Calculated properties

| Formula | Case | Functional | Remark | Vertical photoluminescence energy for hole capture at charge 0 [eV] | Vertical photoionization energy for hole emission from charge state +1 [eV] |
|---|---|---|---|---|---|
| monoclinic HfO2 | pair made of Nb on the Hf site and an O monovacancy, on the O site with 4 Hf neighbours at a mean 2.20 Å, net spin 0 μB at charge +1 and 1 μB at charge 0 | HISS | the host also self-traps holes; such values missed their lab check | 3.47 | 5.23 |